Calculated properties

PBEsol on r²SCAN+rVV10 geometries run on short-circuited Mo(110)/ZrO2(001)/Mo(110) capacitor with a polar Pca2_1 film, 8 cation planes thick, bcc Mo strained to fit the film, abrupt single-domain model, polarization counted from cubic fluorite, with 1/2 O added and 1/2 H added for each outermost cation at its top interface, at the bottom electrode (remark: the same calculation in r2SCAN+rVV10 missed its lab check; includes any change in the interface's bonding) finished: change in the electron barrier on polarization switching (pointing away from the electrode minus toward it) = 0.03 eV